Cu7Ag3 in P4/mmm, no. 123 by r²SCAN -> colour CIELAB (L*) 89, colour CIELAB (a*) 2, colour CIELAB (b*) 8, colour CIELAB (C*) 9
LaMgCu2Al in I-4m2, no. 119 by r²SCAN -> colour CIELAB (L*) 82, colour CIELAB (a*) -3, colour CIELAB (b*) 8, colour CIELAB (C*) 9